SbSi<sub>3</sub>Te<sub>6</sub> (R-3, no. 148) by HSE06+D3 => calculated band gap 1.05 eV
TlNi<sub>2</sub>O<sub>4</sub> (Fd-3m, no. 227), (3 1 1) facet by DFT (r2SCAN) => surface energy 0.98 J/m²
CuV<sub>3</sub>O<sub>8</sub> (P-1, no. 2) by DFT (r2SCAN) => magnetic moment 0.00 μB per atom
CaEuCdSb<sub>2</sub> (Cmc2<sub>1</sub>, no. 36) by r2SCAN+rVV10 => shear modulus 21 GPa, Young's modulus 52 GPa
ScMgTiB<sub>6</sub> (P6/mmm, no. 191) by DFT (r2SCAN) => shear modulus 174 GPa, Young's modulus 402 GPa
ZnFeGaO<sub>4</sub> (Imma, no. 74) by r2SCAN+U => bulk modulus 190 GPa
CdSbAs (I2<sub>1</sub>2<sub>1</sub>2<sub>1</sub>, no. 24), temperature: 600, bands: hse06, carriers: holes, doping: 19 by strained cells' levels (r2SCAN, without spin-orbit coupling) => holes' deformation potential 1.1 eV
MgZn<sub>2</sub>BeO<sub>4</sub> (I-42m, no. 121) by DFT (r2SCAN) => formation energy -2.23 eV per atom